First-principles data

| crystal | case | functional | d(Mo–Cl) at the transition state for the bond being cleaved [angstrom] | Cl-Si separation at the saddle point for the nascent bond [angstrom] | ν_imag of the transition state (magnitude, slab frozen) [cm^-1] | net Bader charge of the adsorbate at the transition state [e] | ZPE correction to the forward barrier [eV] |
|---|---|---|---|---|---|---|---|
| silicon-assisted abstraction MoCl₅* + Si* → MoCl₄* + SiCl* on Mo(321) precovered with 5.4 Si per nm² | surface cell area 1.11 nm² | rev-vdW-DF2 | 2.53 | 2.57 | 50 | -1.55 | 0.00 |